DFT results

r²SCAN ΔSCF on r²SCAN+rVV10 geometries gives a surface Ga atom (bonded to 3 As, and to N of the adsorbate; 0.3 Å below the adsorbate-free surface's top heavy atom; one of 2 alike) beside intact adsorbed Ti(NMe2)4 on pristine GaAs (110) facet (coverage 0.74 per nm²) (remark: its lab check passed, but had no case like this) a Ga 2p3/2 chemical shift referenced to the substrate's own Ga 2p3/2 line of -0.07 eV, a Ga 2p3/2 core-level shift excluding final-state screening, relative to the same line of the substrate of -0.30 eV and a final-state term of ΔEB(Ga 2p3/2) relative to the substrate peak of 0.23 eV. HSE06 ΔSCF on r²SCAN+rVV10 geometries predicts that a Ga atom (bonded to 3 C, and to O of the surface) of intact adsorbed GaMe3 on amorphous Si2N2O with 1.7 NH2, 3.4 OH and 3.4 NH per nm² (coverage 0.85 per nm²) (remark: not checked against measurements; one small patch, and a learned potential made the glass; the surface is metastable, as it has a lower form) has a Ga 2p3/2 core-level shift with respect to Ga bound to 3 C in gaseous Ga(CH3)3 of -1.88 eV. PBEsol ΔSCF on r²SCAN+rVV10 geometries gives a Ga atom (bonded to 3 C, and to N of the surface) of intact adsorbed GaMe3 on AlN(10-10) with 1 ML of NH2 on Al and 1 ML of H on N (1 ML = one per top-layer atom of that element) (coverage 1.08 per nm²) (remark: not checked against measurements) a Ga 2p3/2 core-level shift with respect to Ga bound to 3 C in gaseous Ga(CH3)3 of -2.97 eV. PBEsol ΔSCF on r²SCAN+rVV10 geometries gives a surface Ga atom (bonded to 3 N, and to Cl of the adsorbate; 0.1 Å below the adsorbate-free surface's top heavy atom; one of 2 alike) beside intact adsorbed HfCl4 on pristine GaN (10-10) facet (coverage 1.01 per nm²) (remark: its lab check passed, but had no case like this) a Ga 2p3/2 chemical shift referenced to the substrate's own Ga 2p3/2 line of 0.93 eV.